Crystal; Space group; System; Functional; Remark; Result
AsCeORu(101) slab; P4/nmm; slab thickness = 7.2 Å; DFT (PBEsol); -; "mean nearest-neighbour (NN) spacing 2.283 angstrom; film thickness t from the outermost nuclear positions 5.839 angstrom; minimum atomic pair distance r_min 2.115 angstrom"
BaPdInSn2; I4mm; (100) surface, 7.3 Å film; r2SCAN meta-GGA; -; "mean nearest-neighbour (NN) spacing 2.865 angstrom; film thickness t from the outermost nuclear positions 5.097 angstrom; minimum atomic pair distance r_min 2.607 angstrom"
Mg3ZnIn; C2/m; (001) surface, 9.3 Å film; DFT (PBEsol); -; "mean nearest-neighbour (NN) spacing 2.777 angstrom; film thickness t from the outermost nuclear positions 7.841 angstrom; minimum atomic pair distance r_min 2.484 angstrom"
AsCaGeRu₂(100) slab; I4mm; slab thickness = 4.2 Å; r2SCAN meta-GGA; -; "mean nearest-neighbour (NN) spacing 2.527 angstrom; film thickness t from the outermost nuclear positions 2.776 angstrom; minimum atomic pair distance r_min 2.430 angstrom"
RhAu8; I4/mmm; (110) surface, 12.1 Å film; r2SCAN meta-GGA; -; "mean nearest-neighbour (NN) spacing 2.826 angstrom; film thickness t from the outermost nuclear positions 10.11 angstrom; minimum atomic pair distance r_min 2.800 angstrom"
PdSr₂(100) slab; I4/mcm; slab thickness = 7.4 Å; r2SCAN meta-GGA; -; "mean nearest-neighbour (NN) spacing 2.982 angstrom; film thickness t from the outermost nuclear positions 6.379 angstrom; minimum atomic pair distance r_min 2.955 angstrom"
Co₃Fe₅Pt₂(101) slab; P4/mmm; slab thickness = 10.8 Å; DFT (PBEsol); -; "mean nearest-neighbour (NN) spacing 2.426 angstrom; film thickness t from the outermost nuclear positions 10.44 angstrom; minimum atomic pair distance r_min 2.322 angstrom"
CaGa₃Ru₂(110) slab; Cmcm; slab thickness = 12.1 Å; r2SCAN meta-GGA; -; "mean nearest-neighbour (NN) spacing 2.543 angstrom; film thickness t from the outermost nuclear positions 11.91 angstrom; minimum atomic pair distance r_min 2.433 angstrom"
GeMnPt(11-20) slab; P-6m2; slab thickness = 8.5 Å; DFT (PBEsol); -; "mean nearest-neighbour (NN) spacing 2.521 angstrom; film thickness t from the outermost nuclear positions 6.846 angstrom; minimum atomic pair distance r_min 2.442 angstrom"
RhB; P63/mmc; (10-10) surface, 8.7 Å film; r2SCAN meta-GGA; -; "mean nearest-neighbour (NN) spacing 2.086 angstrom; film thickness t from the outermost nuclear positions 7.583 angstrom; minimum atomic pair distance r_min 1.959 angstrom"
TiNbMo; P3m1; (11-20) surface, 11.2 Å film; r2SCAN meta-GGA; -; "mean nearest-neighbour (NN) spacing 2.656 angstrom; film thickness t from the outermost nuclear positions 8.901 angstrom; minimum atomic pair distance r_min 2.599 angstrom"
Ca₂GaSi(010) slab; Amm2; slab thickness = 6.6 Å; r2SCAN meta-GGA; -; "mean nearest-neighbour (NN) spacing 2.784 angstrom; film thickness t from the outermost nuclear positions 4.387 angstrom; minimum atomic pair distance r_min 2.437 angstrom"
Ir₄Sn₆Zr; -; (001)-cut slab, about 10 Å thick, orientation given in the ordered crystal's axes, with silicon in place of the outermost tin; DFT (PBEsol); -; "mean nearest-neighbour (NN) spacing 2.542 angstrom; distance between the outermost atomic planes 8.467 angstrom; first-neighbor distance from a substitutional site to the film's host atoms 2.420 angstrom"
ScPtSn; -; (110) film, about 9 Å thick, with Au for the outermost Pt; DFT (PBEsol); -; "mean nearest-neighbour (NN) spacing 2.695 angstrom; distance between the outermost atomic planes 7.028 angstrom; first-neighbor distance from a substitutional site to the film's host atoms 2.710 angstrom"
AlAu₂; -; (110)-cut slab, t ≈ 8 Å, outermost Al atoms replaced with Mg; DFT (PBEsol); -; "mean nearest-neighbour (NN) spacing 2.573 angstrom; distance between the outermost atomic planes 6.987 angstrom; first-neighbor distance from a substitutional site to the film's host atoms 2.650 angstrom"
Ge₂In₄Sr₃(110) slab; C2/m; slab thickness = 8.6 Å; r2SCAN meta-GGA; -; "mean nearest-neighbour (NN) spacing 2.955 angstrom; film thickness t from the outermost nuclear positions 7.103 angstrom; minimum atomic pair distance r_min 2.760 angstrom"
CsCaInBr6; P312; (11-20) surface, 14.4 Å film; HSE06 hybrid DFT; -; "mean nearest-neighbour (NN) spacing 2.778 angstrom; film thickness t from the outermost nuclear positions 14.39 angstrom; minimum atomic pair distance r_min 2.499 angstrom"
IrSrZn₂(10-10) slab; P6₃/mmc; slab thickness = 7.4 Å; r2SCAN meta-GGA; -; "mean nearest-neighbour (NN) spacing 2.675 angstrom; film thickness t from the outermost nuclear positions 6.008 angstrom; minimum atomic pair distance r_min 2.505 angstrom"
Au₅ScY₄(110) slab; P4/mmm; slab thickness = 7.4 Å; r2SCAN meta-GGA; -; "mean nearest-neighbour (NN) spacing 2.954 angstrom; film thickness t from the outermost nuclear positions 5.082 angstrom; minimum atomic pair distance r_min 2.774 angstrom"
SrAl2TiO6; C2/c; (010) surface, 11.0 Å film; DFT (PBEsol); -; "mean nearest-neighbour (NN) spacing 1.872 angstrom; film thickness t from the outermost nuclear positions 10.16 angstrom; minimum atomic pair distance r_min 1.796 angstrom"
As₂CoO₆(10-11) slab; P-31m; slab thickness = 6.1 Å; HSE06 hybrid DFT; not the ground state; "mean nearest-neighbour (NN) spacing 1.793 angstrom; film thickness t from the outermost nuclear positions 5.113 angstrom; minimum atomic pair distance r_min 1.684 angstrom"
AuCu₂InSn₄(10-10) slab; P-3m1; slab thickness = 11.3 Å; r2SCAN meta-GGA; -; "mean nearest-neighbour (NN) spacing 2.676 angstrom; film thickness t from the outermost nuclear positions 9.951 angstrom; minimum atomic pair distance r_min 2.629 angstrom"
AlCu₅Ni₂Pt₂(100) slab; C2; slab thickness = 8.4 Å; r2SCAN meta-GGA; -; "mean nearest-neighbour (NN) spacing 2.505 angstrom; film thickness t from the outermost nuclear positions 6.383 angstrom; minimum atomic pair distance r_min 2.439 angstrom"
Ta2RuNiSi2; R3m; (11-20) surface, 6.1 Å film; r2SCAN meta-GGA; -; "mean nearest-neighbour (NN) spacing 2.396 angstrom; film thickness t from the outermost nuclear positions 4.088 angstrom; minimum atomic pair distance r_min 2.295 angstrom"